First-principles data

| compound | symmetry | case | theory | calculated lowest direct band-gap energy E_dir [eV] |
|---|---|---|---|---|
| BaPb3O4 | I4mm | +0.75% uniaxial strain along [100] | DFT (r2SCAN) | 2.541 |
| Li2TlAlSe4 | I-4 | -1% biaxial strain in the (001) plane | MS2 | 1.981 |